Calculated properties

Formula & Space group & Case & Functional & Remark & Calculated band gap E$_g$ [eV] & experimental value \\
\hline
HgTe$_2$Zn & I$\bar{4}$2d, #122 & at 4.5 GPa & HSE06 & - & 1.28 & - \\
Cd2Be2STe3 & P3m1 & - & AM05 & - & 0.48 & - \\
At$_3$Ca$_5$Sb$_3$Sr & Cm, #8 & at 6 GPa & PBEsol+D3 & - & 0.88 & - \\
Sn2Pt2S7Te & Cm & - & HSE06 & - & 1.18 & - \\
beta-cristobalite SiO2 & I-42d & +2.4% shear strain between [110] and [001] & r²SCANh & - & 7.40 & unstrained SiO2 (phase not stated): band gap = 9.0 eV (indirect) \\
As$_2$Na$_4$Zn & R$\bar{3}$m, #166 & (0001)-plane biaxial strain: -2.4% & HSE06 & - & 1.19 & - \\
MgCd3Se3Te & P3m1 & - & LDA & doubtful: the gap is so narrow that the bands may be crossed or inverted & 0.09 & - \\
W2IrPt & P4/mmm & - & WC & - & 0.00 & - \\
NiV$_2$ & P$\bar{3}$m1, #164 & - & LDA & - & 0.00 & - \\
BaMgSe$_2$ & Cmcm, #63 & at the lattice parameters of BaMgS$_2$ & SOGGA & - & 1.36 & - \\
GaAl2BP4 & R3m & -2.4% biaxial strain in the (0001) plane & M05-2X & - & 3.61 & - \\
CGe$_3$ & R3m, #160 & uniaxial ε_[11$\bar{2}$0] = -2.25%, ε$_⊥$ = 0 & HISS & - & 0.00 & - \\
CsLiSeO4 & F-43m & - & DSH & - & 9.18 & - \\
Cd$_4$HgSeTe$_4$ & R3m, #160 & - & HSE06 & - & 0.77 & - \\
AlGa$_2$Ge$_2$IrSc$_3$ & Amm2, #38 & - & MS-B86bl & - & 0.00 & - \\
Ge$_2$HfNbSc$_2$ & P$\bar{4}$m2, #115 & at the lattice parameters of Sc$_2$TiNbGe$_2$ & HSE06 & - & 0.00 & - \\